Computed values

Ba2EuSbO6 (space group R-3) by PBEsol -> PBEsol gap of the bands other than f, at the valence in the Hubbard-I limit 3.9 eV
TmWIr6 (space group P4/mmm) by PBEsol -> PBEsol gap of the bands other than f, at the valence in the Hubbard-I limit 0.0 eV
Tl4SmLi3 (space group Cmcm) by PBEsol -> PBEsol gap of the bands other than f, at the valence in the Hubbard-I limit 0.0 eV
Ga2Sm (space group P6/mmm) by PBEsol -> PBEsol gap of the bands other than f, at the valence in the Hubbard-I limit 0.0 eV